Computed values

compound  system  theory  remark  result
one fluorine atom introduced into the amorphous WN structure  in one cell, at the most stable site, with nearby atoms W 2.05, W 2.10, N 2.38 Å away, without zero-point energy  RPBE on rescaled r2SCAN geometries  not checked against measurements; a cell of the glass isn't fully settled; a learned potential made the glass  solution energy at the most stable site (per atom, from F2 gas) -2.15 eV
one oxygen atom introduced into the amorphous W2C structure  avg. over cells, w/o ZPE  RPBE on rescaled r2SCAN geometries  not checked against measurements; a learned potential made the glass  solution energy at the most stable site (per atom, from triplet O2 gas) -1.53 eV
one hydrogen atom introduced into the amorphous TiSi structure  single cell, lowest-energy site, Ti neighbors at 1.86, 1.86, 1.90 and 1.91 Å, no ZPE  DFT-r2SCAN  not checked against measurements; a learned potential made the glass  solution energy at the most stable site (per atom, from H2 gas) -0.47 eV
one nitrogen atom introduced into the amorphous TaN structure  in one cell, at the most stable site, with nearby atoms Ta 2.05, Ta 2.07, Ta 2.16, Ta 2.22, Ta 2.34 Å away, without zero-point energy  PBEsol on rescaled r2SCAN geometries  not checked against measurements; the glass itself settled at a site, which makes this unsure; a most stable site has a host atom moved to another place, and a lower one may have been missed; a learned potential made the glass  solution energy at the most stable site (per atom, from N2 gas) -1.88 eV
one fluorine atom introduced into the amorphous Ta36Si14N50 structure  avg. over cells, w/o ZPE  DFT-r2SCAN  not checked against measurements; a cell of the glass isn't fully settled; a learned potential made the glass  solution energy at the most stable site (per atom, from F2 gas) -4.09 eV
an extra O atom in amorphous Ru37Ta37N26  in one cell, at the most stable site, with nearby atoms Ta 2.05, Ta 2.15, Ta 2.17 Å away, without zero-point energy  PBEsol on rescaled r2SCAN geometries  not checked against measurements; a learned potential made the glass  solution energy at the most stable site (per atom, from triplet O2 gas) -3.65 eV
one hydrogen atom introduced into the amorphous Ti37Al27C36 structure  single cell, lowest-energy site, Ti neighbors at 1.92, 1.99, 2.03 and 2.22 Å, no ZPE  PBEsol on rescaled r2SCAN geometries  not checked against measurements; a learned potential made the glass  solution energy at the most stable site (per atom, from H2 gas) -0.36 eV
one nitrogen atom introduced into the amorphous WSi2 structure  most favorable site in a single supercell, 1.72, 1.74 and 1.76 Å from nearby Si atoms, zero-point energy not included  DFT-r2SCAN  not checked against measurements; a learned potential made the glass  solution energy at the most stable site (per atom, from N2 gas) -1.10 eV
one oxygen atom introduced into the amorphous TiN structure  single cell, lowest-energy site, Ti neighbors at 1.95, 1.99, 2.02 and 2.05 Å, no ZPE  DFT-r2SCAN  not checked against measurements; a learned potential made the glass  solution energy at the most stable site (per atom, from triplet O2 gas) -4.78 eV
one chlorine atom introduced into the amorphous WSi2 structure  in one cell, at the most stable site, with nearby atoms W 2.38, W 2.45, Si 2.92 Å away, without zero-point energy  PBEsol on rescaled r2SCAN geometries  not checked against measurements; a site's energy may be too low, if the glass itself settled; a most stable site has a host atom moved to another place, and a lower one may have been missed; a learned potential made the glass  solution energy at the most stable site (per atom, from Cl2 gas) 0.44 eV
one carbon atom introduced into the amorphous Ta4N5 structure  avg. over cells, w/o ZPE  DFT-r2SCAN  not checked against measurements; the glass itself settled at a site, which makes this unsure; a learned potential made the glass  solution energy at the most stable site (per atom, from diamond) 0.11 eV
one fluorine atom introduced into the amorphous Ti35Si22N43 structure  in one cell, at the most stable site, with nearby atoms Ti 2.02, Ti 2.02, N 2.59 Å away, without zero-point energy  DFT-r2SCAN  not checked against measurements; a learned potential made the glass  solution energy at the most stable site (per atom, from F2 gas) -4.31 eV
one oxygen atom introduced into the amorphous TiSi structure  in one cell, at the most stable site, with nearby atoms Ti 2.02, Ti 2.03, Ti 2.10, Ti 2.17, Ti 2.23 Å away, without zero-point energy  DFT-r2SCAN  not checked against measurements; a site's energy may be too low, if the glass itself settled; a learned potential made the glass  solution energy at the most stable site (per atom, from triplet O2 gas) -3.97 eV
an extra O atom in amorphous Ta50N32O18  in one cell, at the most stable site, with nearby atoms Ta 2.00, Ta 2.09, Ta 2.11, Ta 2.17 Å away, without zero-point energy  PBEsol on rescaled r2SCAN geometries  not checked against measurements; a learned potential made the glass  solution energy at the most stable site (per atom, from triplet O2 gas) -4.32 eV
one hydrogen atom introduced into the amorphous Ir45Ta55 structure  single cell, lowest-energy site, Ta neighbors at 1.90, 1.94, 1.97 and 2.29 Å, no ZPE  RPBE on rescaled r2SCAN geometries  the same calculation in r2SCAN missed its lab check on diffusion barriers; a learned potential made the glass  solution energy at the most stable site (per atom, from H2 gas) -0.19 eV
one fluorine atom introduced into the amorphous Ti35Al15N50 structure  avg. over cells, w/o ZPE  DFT-r2SCAN  not checked against measurements; a most stable site has a host atom moved to another place, and a lower one may have been missed; a learned potential made the glass  solution energy at the most stable site (per atom, from F2 gas) -5.09 eV